SiH2(NMe2)2 adsorbed on α-cristobalite SiO2(101) with 4.9 single silanols per nm², coverage 0.61 per nm², intact by HSE06-D3//r²SCAN+rVV10 (remark: the same calculation in r2SCAN+rVV10 missed its lab check) → adsorbate binding energy E$_{b}$ (more negative = stronger binding) -1.01 eV
MoOCl$_{4}$ on H-covered Ru(0001) (θ_H = 1 ML, fcc hollows), adsorbed as the whole molecule, 0.99 per square nanometre by r²SCAN+rVV10 (remark: not checked against measurements) → adsorbate binding energy E$_{b}$ (more negative = stronger binding) -1.02 eV
N2 adsorbed on amorphous Al2O3 with 7.2 OH per nm², coverage 0.90 per nm², intact by ωB97M-V//r²SCAN+rVV10 (remark: not checked against measurements; one small patch, and a learned potential made the glass; the surface is metastable, as it has a lower form) → adsorbate binding energy E$_{b}$ (more negative = stronger binding) -0.22 eV
Hf(NEt2)4 adsorbed on Si0.5Ge0.5(100)-(2×1), with one H on each dimer atom, coverage 0.41 per nm², intact by r²SCAN+rVV10 (remark: not checked against measurements; one random arrangement of the alloy) → adsorbate binding energy E$_{b}$ (more negative = stronger binding) -0.79 eV
acetylacetone (enol) adsorbed on bare monoclinic HfO2(001), coverage 0.95 per nm², intact by RPBE-D3//r²SCAN+rVV10 (remark: the surface is metastable, as it has a lower form; at best metastable, as a reacted form is lower in r2SCAN+rVV10; a bond of the surface opens) → adsorbate binding energy E$_{b}$ (more negative = stronger binding) -1.81 eV
H$_{2}$ on clean Si(100)-p(2×2) with buckled dimers, adsorbed as the whole molecule, 0.85 per square nanometre by rev-vdW-DF2//r²SCAN+rVV10 (remark: the same calculation in r2SCAN+rVV10 missed its lab check) → adsorbate binding energy E$_{b}$ (more negative = stronger binding) -0.07 eV
CH$_{2}$F$_{2}$/NH-terminated TiN(111), NH filling the next N layer, adsorbed as the whole molecule, 1.08 per square nanometre by rev-vdW-DF2 (remark: not checked against measurements; an idealized termination) → adsorbate binding energy E$_{b}$ (more negative = stronger binding) -0.21 eV
SiH$_{4}$ on unpassivated GaN(10-10), adsorbed as the whole molecule, 1.01 per square nanometre by RPBE-D3//r²SCAN+rVV10 (remark: not checked against measurements; at best metastable, as a reacted form is lower in r2SCAN+rVV10) → adsorbate binding energy E$_{b}$ (more negative = stronger binding) -0.42 eV
N2H4 adsorbed on Mo(110) precovered with 1.7 (CH3)3CN per nm², 1.75 nm² cell by r²SCAN+rVV10//rev-vdW-DF2 (remark: the same calculation in rev-vdW-DF2 missed its lab check on clean surfaces) → adsorption energy ΔE$_{ads}$ (exothermic negative) -1.76 eV
SiH$_{2}$Cl$_{2}$ on hydroxylated bixbyite In$_{2}$O$_{3}$(111) with 3.4 bridging OH per nm², adsorbed as the whole molecule, 0.56 per square nanometre by r²SCAN+rVV10 (remark: not checked against measurements; a bond of the surface opens) → adsorbate binding energy E$_{b}$ (more negative = stronger binding) -1.71 eV
SiH$_{4}$ adsorption complex on clean Cu(100), adsorbed as the whole molecule, 0.99 per square nanometre by rev-vdW-DF2 (remark: the same calculation in r2SCAN+rVV10 missed its lab check; at best metastable, as a reacted form is lower in r2SCAN+rVV10) → adsorbate binding energy E$_{b}$ (more negative = stronger binding) -0.42 eV
SiCl$_{2}$ on hydroxylated anatase TiO$_{2}$(001) with 4.7 terminal OH per nm², adsorbed as the whole molecule, 0.78 per square nanometre by r²SCAN+rVV10 (remark: not checked against measurements; the gap nearly closes, so it's sensitive to the cell and method; the real surface's reconstruction is left out; a bond of the surface opens) → adsorbate binding energy E$_{b}$ (more negative = stronger binding) -3.36 eV
SiCl$_{4}$ on β-Si$_{3}$N$_{4}$(0001) with 6.0 Cl and 6.0 NH per nm², adsorbed as the whole molecule, 0.67 per square nanometre by CCSD(T)-corrected RPA+rSE//r²SCAN+rVV10 (remark: not checked against measurements) → adsorbate binding energy E$_{b}$ (more negative = stronger binding) -0.32 eV
SiH3N(CH3)2 adsorbed on Si-terminated hexagonal MoSi2(10-11) by RPBE//rev-vdW-DF2 (remark: the same calculation in rev-vdW-DF2 missed its lab check) → adsorption energy ΔE$_{ads}$ (exothermic negative) 0.27 eV, formation energy w.r.t. CH$_{4}$(g) + NH$_{3}$(g) + SiH$_{4}$(g) + H$_{2}$(g) 2.40 eV
atomic N adsorbed on bare θ-TaN(0001), ending in Ta, 1.12/nm² coverage by RPA@PBEsol//r²SCAN+rVV10 (remark: not checked against measurements; the surface is metastable, as it has a lower form) → adsorbate binding energy E$_{b}$ (more negative = stronger binding) -7.33 eV
atomic H adsorbed on Ir(111), with a quarter layer of O in fcc hollows (2×2), 0.98/nm² coverage by r²SCAN+rVV10 (remark: not checked against measurements) → adsorbate binding energy E$_{b}$ (more negative = stronger binding) -2.93 eV, adsorption energy relative to ½ H$_{2}$ -0.60 eV